## Ru$_{2}$Si(0 0 1) surface (space group Pnma, orthorhombic), 14.8 Å slab
DFT (PBEsol) results
work function: 4.71 eV

## Sb$_{2}$S$_{3}$, I dopant on a S site (I$_{S}$) (6-fold site) in a sheet, -0.5% in-plane biaxial strain, 3.7% I doping
PBE+D3 results
work function: 4.51 eV

## MnCoLuSi$_{2}$(1 0 0) surface (space group I$\bar{4}$m2, tetragonal), 5.8 Å slab
DFT (PBE) results
work function: 4.18 eV

## fcc La(0 0 1) surface, 5.1 Å slab
DFT (PBEsol) results
work function: 2.87 eV
expt.: La (α, hexagonal, P63/mmc): work function 3.5 eV

## TaP(1 1 0) surface (space group I4$_{1}$md, tetragonal), 5.9 Å slab
DFT (PBEsol) results
work function: 3.97 eV

## HfZrS3Te, neutral S-on-Te antisite in a sheet, 36-atom cell
DFT (PBEsol) results
remark: doubtful
work function: 5.14 eV

## CuZrSi$_{2}$(1 0 0) surface (space group P4/nmm, tetragonal), 7.3 Å slab
DFT (PBEsol) results
work function: 4.39 eV

## TiHfN$_{2}$(1 1 0) surface (space group P4/mmm, tetragonal), 6.5 Å slab
DFT (LDA) results
work function: 2.75 eV

## MoTaSe$_{4}$ (space group Cm, monoclinic), nanosheet, 1 ML
DFT (PBE) results
work function: 5.39 eV

## CoIrGeSi(1 0 0) surface (space group P2$_{1}$, monoclinic), 9.2 Å slab
optB88-vdW results
work function: 4.57 eV

## NiSi (space group Pmmn), (010) surface, 16.4 Å film
DFT (PBEsol) results
work function: 4.92 eV
expt.: NiSi (Pnma): work function 4.84 eV (approximate value)

## NaKGe$_{7}$(11$\bar{2}$0) surface (space group P3m1, trigonal), 6.3 Å slab
DFT (r2SCAN) results
work function: 2.63 eV